r2SCAN meta-GGA predicts that Se2ThY (R-3m, No. 166) (remark: the magnetic order is undecided) has a net spin moment of 0.00 μ_B/atom. r2SCAN+rVV10 gives Al4Br4STe3 (P1, No. 1) a net spin moment of 0.00 μ_B/atom.